Computed values

Within r2SCAN, GaSr [Pnma] is found to have an average volume per atom of 31.3 Å³/atom. MgTl6I2Br6 [Fm-3m] was studied in r2SCAN+rVV10, where its average volume per atom equals 39.3 Å³/atom. Within r2SCAN, Al9Mg4CuSi9O36 [P2] is found to have an average volume per atom of 13.2 Å³/atom. AlPt3Pd6 [P2_1/m] was studied in r2SCAN, where its average volume per atom equals 14.8 Å³/atom.